reaction Rh(EtCp)(cod)* → Rh(cyclo[CCH2CH2CHCHCH2CH2CH])(EtCp)* + H* on Rh(211) precovered with 7.3 CO per nm², 1.78 nm² cell, cod: 1,5-cyclooctadiene; harmonic transition-state theory on RPBE//rev-vdW-DF2 (remark: may be too fast, as any rise to the separated fragments isn't counted; the reactant is unbound in this method, so this means little); log10 k_fwd (s⁻¹) at 200 °C: 13.0; log10 k_fwd (s⁻¹) at 300 °C: 13.1; log10 k_fwd (s⁻¹) at 400 °C: 13.1
reaction Ru(EtCp)2* → Ru(EtCp)* + (EtCp)* on Al-terminated RuAl(100) precovered with 13.6 H per nm², 1.61 nm² cell; harmonic transition-state theory on RPBE//rev-vdW-DF2 (remark: DFT didn't follow the whole path; may be too fast, as any rise to the separated fragments isn't counted); log10 k_fwd (s⁻¹) at 200 °C: -2.7; log10 k_fwd (s⁻¹) at 300 °C: -0.1; log10 k_fwd (s⁻¹) at 400 °C: 1.8
the reaction Al(CH3CH(CH2)CH3)2Cl* → Al(CH3CH(CH2)CH3)2* + Cl* on Al/Cu-terminated θ-CuAl2(101); harmonic transition-state theory on r2SCAN+rVV10//rev-vdW-DF2 (remark: the same calculation in rev-vdW-DF2 missed its lab check on barriers); log10 k_fwd (s⁻¹) at 200 °C: 12.5; log10 k_fwd (s⁻¹) at 300 °C: 12.6; log10 k_fwd (s⁻¹) at 400 °C: 12.7; log10 of the site-normalized backward rate constant in s⁻¹ at unit coverages, 300 °C: 12.0; log10 of the reaction probability per gas-surface collision at 300 °C: 0.0
decomposition of surface-bound RhF6 to surface-bound RhF5 and F on Si-terminated MnP-type RhSi(011) (b < a < c) bearing a H precoverage of 12.6 per nm², 1.58 nm² cell; harmonic transition-state theory on RPBE//rev-vdW-DF2 (remark: it may split as it lands; may be too fast, as any rise to the separated fragments isn't counted); log10 k_fwd (s⁻¹) at 200 °C: 11.7; log10 k_fwd (s⁻¹) at 300 °C: 11.8; log10 k_fwd (s⁻¹) at 400 °C: 12.0
*WO(C2H5)Cl3 + *H → *WOCl3 + *C2H6 on W(110); harmonic transition-state theory on r2SCAN+rVV10//rev-vdW-DF2 (remark: the same calculation in rev-vdW-DF2 missed its lab check on barriers; a lower path, on which other bonds change too, may exist; the barrier may be far too high, as the path may not begin at the reactant's lowest pose); log₁₀(k1/s⁻¹), forward step, per site with θ = 1 for each adsorbed reactant, T = 200 °C: -2.3; log₁₀(k1/s⁻¹), forward step, per site with θ = 1 for each adsorbed reactant, T = 300 °C: 0.4; log₁₀(k1/s⁻¹), forward step, per site with θ = 1 for each adsorbed reactant, T = 400 °C: 2.3; log10 of the site-normalized backward rate constant in s⁻¹ at unit coverages, 300 °C: 0.4
the reaction Ir(CH2CHCHCH2)(Cp)* → Ir(CH2CHCCH2)(Cp)* + H* on Ir(211); harmonic transition-state theory on rev-vdW-DF2 (remark: this method missed its lab check on barriers; the barrier may be too low, as DFT didn't follow the whole path; DFT didn't follow the whole path); log10 k_fwd (s⁻¹) at 200 °C: 11.7; log10 k_fwd (s⁻¹) at 300 °C: 12.0; log10 k_fwd (s⁻¹) at 400 °C: 12.3; log10 of the site-normalized backward rate constant in s⁻¹ at unit coverages, 300 °C: 0.2
SiH3OCH3* → SiH2OCH3* + H* on Si-terminated ZrSi2(021) (c < a < b); harmonic transition-state theory on RPBE//rev-vdW-DF2 (remark: the reactant is unbound in this method, so this means little); log10 k_fwd (s⁻¹) at 200 °C: 11.3; log10 k_fwd (s⁻¹) at 300 °C: 11.8; log10 k_fwd (s⁻¹) at 400 °C: 12.1
reaction Ta(N(CH3)2)5(NH)* → Ta(HN(CH3)2)(N(CH3)2)4N* on N-terminated ε-TaN(10-11); harmonic transition-state theory on RPBE//rev-vdW-DF2 (remark: only an estimate, as no saddle converged); log10 k_fwd (s⁻¹) at 200 °C: 5.5; log10 k_fwd (s⁻¹) at 300 °C: 7.0; log10 k_fwd (s⁻¹) at 400 °C: 8.1; log10(k_−1/s⁻¹), reverse step, T = 300 °C: 2.8